Simulation summary

Compound, Space group, Case, Functional, Remark, Result
wurtzite aluminum nitride, P63mc, "Li_Al center, total spin moment of 1 μB in the -1 charge state and 0 μB in the -2 charge state", HISS, this method missed its lab check, double acceptor level (1−/2−) above Ev 2.27 eV; double acceptor level (1−/2−) below Ec 4.35 eV
clean Ir(111), -, "band of the bend of CH bonded to two C and Ru (mixed with the rock of CH2 bonded to two C; the 4th highest in wavenumber of 5 such; 8 modes per cell) at the reacting site after the step Ru(EtCp)2 → C14H17Ru* + H* (Ru(EtCp)2 dissociates at a C-H bond of an ethyl's CH3), 1.0 nm² supercell", r²SCAN+rVV10, such values missed their lab check in r2SCAN+rVV10; the product may have lower forms, mean harmonic wavenumber weighted by IR intensity 897 cm-1; harmonic frequency with H replaced by D 715 cm-1
non-crystalline In-Ga oxide of metal composition In:Ga = 1:1, -, "Ga atom (bonded to 4 O at 1.80 to 1.88 Å), sample 5, generated by quenching, no defect introduced", r²SCAN with semicore states, such values missed their lab check; a learned potential made the glass, ⁷¹Ga C_Q 14.0 MHz
Ni(tmeda)Cl2* + AlH2* → Ni(tmeda)Cl* + AlH2Cl* on the Al-terminated NiAl(100) surface, -, tmeda: tetramethylethylenediamine, r²SCAN+rVV10//rev-vdW-DF2, this method puts whole depositions too far uphill, reaction energy with each species adsorbed separately -0.12 eV
tetragonal TiAlN2, I41/amd, "migration of the cadmium interstitial, ordered phase of the alloy", PBEsol on r²SCAN geometries, "not checked against measurements; a lower, disordered structure isn't counted", "migration energy along [100] 2.09 eV; Em (3D) 2.34 eV; transition-state solution energy of Cd, highest saddle, vs. elemental bulk Cd 14.20 eV"
fluorite calcium fluoride, -, "O_F-Y_Ca pair, charge +1, Cs symmetry, local vibrational mode: the only one", HSE06 at r²SCAN's lattice, may lie within the host's longitudinal optical band, ω_harm 457 cm-1
gaseous P(NMe2)2, -, name: bis(dimethylamido)phosphorus, G0W0@ωB97X-D3(BJ)//ωB97X-D3(BJ), not checked against measurements, "vertical ionization energy from occupied level 19 (counted from the HOMO, degenerate levels as one) 23.0 eV; vertical ionization energy from occupied level 20 (counted from the HOMO, degenerate levels as one) 27.7 eV; vertical ionization energy from occupied level 21 (counted from the HOMO, degenerate levels as one) 28.4 eV"
ZrF4 + HBr → ZrBrF3 + HF (gas-phase protonolysis), -, -, ωB97X-D3(BJ), -, "length of the newly formed Zr–Br bond in the first product 2.49 Å; MBO(Zr–Br) for the new bond in the first product 1.02; Hirshfeld charge q(Zr) in the first product 0.92 e; H-F distance (new bond, second product) 0.93 Å; Mayer bond order (MBO) of the newly formed H–F bond in the second product 0.97"
ferroelectric lithium tantalate, R3c, Pt_i center, r²SCAN, -, "closest platinum–oxygen distance, charge state 0 1.97 Å; closest platinum–oxygen distance, charge state -2 2.21 Å"
oxygen vacancy in 2:3:1 amorphous In-Ga-Zn oxide (In:Ga:Zn cation ratio), -, "174-atom cell, configuration 2", HISS + transition-state theory with r²SCAN prefactors, a learned potential made the glass; not checked against measurements; corrected for the glass's own relaxation, "log10 of the defect diffusion coefficient in cm²/s at 100 °C, with the Fermi level at the CBM and trapping at charge 0 -32.2"
hexagonal molybdenum phosphide, P-6m2, "Rh in solid solution, Δμi ≤ 0 and vacancy E_f ≥ 0 as the only bounds on the rich limits, no limits from other compounds", optB86b-vdW on r²SCAN geometries, the same calculation in r2SCAN missed its lab check, "equilibrium activation energy Q for diffusion via Mo vacancies in the Mo-rich limit, measured from its lowest-energy site 5.81 eV; activation energy for Mo-vacancy-mediated diffusion at equilibrium under P-rich conditions, referenced to the most stable site 4.44 eV"
"HfS2, P-3m1 phase, with 2.08% of Hf replaced by V (3.1 × 10^20 cm^-3)", -, "bulk layered structure, periodically repeated neutral impurities, r2SCAN+rVV10 lattice of the pure host, spin-orbit coupling not included", LAK on r²SCAN+rVV10 geometries, not checked against measurements, calculated mean energy of the minority-spin V d level in the gap (above the valence band edge) 1.40 eV; calculated bottom of the minority-spin V d level in the gap (above the valence band edge) 1.35 eV; calculated top of the minority-spin V d level in the gap (above the valence band edge) 1.44 eV; filling of the minority-spin V d level in the gap 0.0 %; share on V of the minority-spin V d level in the gap 77 %